Simulation summary

[DFT-r2SCAN] interstitial metal atom, Al, in organosilicate low-k dielectric (SiCOH) with [CH3]/[Si] = 2/3, charge 0, mean over cells' lowest sites (remark: this method missed its lab check; the glass is a bond-switching model): nearest-neighbour distance from Al = 1.62 Å
[DFT-r2SCAN] aluminum interstitial in amorphous SiO2, charge +1, mean over cells' lowest sites (remark: this method missed its lab check; a learned potential made the glass): nearest-neighbour distance from Al = 1.68 Å
[DFT-r2SCAN] SiC (F-43m), Al on Si's site at the C core of the Lomer edge dislocation, Burgers vector 1/2⟨110⟩, line along ⟨110⟩, glide plane (001), core structure: 5/7 ring, one defect per 12.3 Å of line (remark: the crystal between the cell's cores is strongly sheared): distance between aluminum and its closest atom in the bulk, charge -1 = 1.97 Å, q_Löwdin(Al), bulk, defect charge -1 = 0.82 e
[DFT-r2SCAN] aluminum interstitial in amorphous Si4O5N2, charge 0, mean over cells' lowest sites (remark: this method missed its lab check; a learned potential made the glass; charge or spin leaves the guest in some cells): nearest-neighbour distance from Al = 1.75 Å
[DFT-r2SCAN] silicon (Si) (#227), vacancy-type Frank partial with interstitial Al at its core,, Burgers vector 1/3⟨111⟩, line along ⟨110⟩, fault plane (111), core structure: 5/7 ring, with every atom fourfold, one defect per 15.4 Å of line: distance between Al and its closest neighboring atom at the core, charge 0 = 2.42 Å, q_Löwdin(Al) at the dislocation core, defect charge q = 0 = 0.17 e, Hirshfeld μ(Al), core site, charge state 0 = 0.11 Bohr magnetons, distance from the dislocation core center to the most stable site, q = 0 = 2.1 Å, Voronoi excess volume, before segregation, of its most favourable core site at charge 0 = 3.7 %